Computed values

In3AuP4 (I-42m); DFT-HSE06; density of states within about 0.2 eV of the Fermi level 0.433 states/eV per atom
TaNb2TiC4 (P3m1); WC (remark: doubtful); density of states within about 0.2 eV of the Fermi level 0.477 states/eV per atom
YAu (Cmcm); r²SCAN+SOC; density of states within about 0.2 eV of the Fermi level 0.640 states/eV per atom; mean Fermi velocity 3.632 10⁵ m/s
BaSrPdGa (R3m), at 6 gigapascals; DFT-PBEsol; density of states within about 0.2 eV of the Fermi level 0.681 states/eV per atom; mean Fermi velocity 3.689 10⁵ m/s
WS2 (R-3m); rVV10; density of states within about 0.2 eV of the Fermi level 0.408 states/eV per atom; mean Fermi velocity 4.352 10⁵ m/s
Y2PtCuAl4 (Amm2), on the lattice of Sc2PtCuAl4; DFT-r2SCAN; density of states within about 0.2 eV of the Fermi level 0.245 states/eV per atom
LaY2NC2 (P-3m1), under biaxial strain of -2% in the (0001) plane; DFT-PBEsol; density of states within about 0.2 eV of the Fermi level 1.098 states/eV per atom; energy relative to the unstrained cell 10.06 meV/atom; mean in-plane stress, positive in tension -4.973 GPa
Y2CuAl (Fm-3m); DFT-PBEsol; density of states within about 0.2 eV of the Fermi level 0.911 states/eV per atom; mean Fermi velocity 2.450 10⁵ m/s; shear modulus (Hill average) 32.24 GPa; Young's modulus (Hill average) 83.81 GPa; elastic constant C11 96.64 GPa; elastic constant C12 56.39 GPa